orthorhombic Co6Pd2FeNi (Amm2)
functional: BEEF-vdW
remark: doubtful: it includes the strain energy of another functional's geometry
formation energy from the elements: 0.1 eV per atom

hexagonal Fe3GeTe2 (P6_3/mmc), neutral Va_Fe (10-fold site), periodic cell with 36 atoms
functional: rVV10
density of states within about 0.4 eV of the Fermi energy: 0.825 states/eV per atom
DOS spin polarization near E_F: -18.04 %
total magnetic moment per cell: 33.69 Bohr magnetons
highest spin magnetic moment among all atomic sites: 2.594 Bohr magnetons

CsCl-type LiTl, (110) slab, 12.1 Å thin film
functional: r2SCAN+SOC
remark: doubtful
density of states within about 0.2 eV of the Fermi energy: 0.307 states/eV per atom

triclinic La6BiSb3Te2 (P-1), neutral Va_Te, 36-atom simulation cell, with respect to the elemental phases
functional: DFT-LDA
remark: doubtful: it includes the strain energy of another functional's geometry
defect formation enthalpy ΔH_f: 4.4 eV

orthorhombic YFBr2 (Immm), atomically thin sheet, 1L
functional: rVV10
electron affinity χ: 3.9 eV

trigonal VPt3S8 (P-3m1), Bi_Pt (site 1 of 2), on 1 of 9 sublattice sites
functional: rVV10
substitution energy: 1.4 eV

Pd2Si (Fm-3m), As substituting for Si, 1 in 8
functional: revTPSS
density of states within about 0.4 eV of the Fermi energy: 0.511 states/eV per atom

monoclinic Ca2W2N5 (C2/m)
functional: r²SCAN
density of states within about 0.2 eV of the Fermi energy: 0.172 states/eV per atom

trigonal SrBPO5 (P3_121), neutral H_i, periodic cell with 24 atoms
functional: optB88-vdW
remark: doubtful: differences from other cells or methods may come from unequal k-meshes, smearings or other settings
highest spin magnetic moment among all atomic sites: 0.351 Bohr magnetons

monoclinic MgSnZn2O4 (Cm), (010) slab, 6.7 Å thin film
functional: GGA-PBEsol
specific surface energy: 0.5 J/m²

tetragonal BaCuGe3 (I4mm), (100) slab, 4.5 Å thin film
functional: HSE12s+SOC
remark: doubtful: it includes the strain energy of another functional's geometry
specific surface energy: 0.7 J/m²

cubic AlN (Fm-3m), Li_Al, on 1 of 27 sublattice sites
functional: r²SCAN
unit-cell parameter a: 4.040 Å
⟨d⟩ from the doped site to its 6 NNs: 2.099 Å
lattice volume change on a per-atom basis: 0.182 %